Computed values

At the SevenNet-0 (machine-learned potential) level, Sn2Si2CGe3 [Pm] shows a formation energy of 0.27 eV/atom.

At the PBEsol level, cubic barium tin oxide (+1% uniaxial deformation along [001], cell otherwise fixed) shows an electron effective mass of 0.15 m_e. In experiments on BaSnO3 (cubic perovskite, Pm-3m), the electron mass is 0.19 m_e (film, 1.6e+19 carriers per cm³, at or below this carrier density).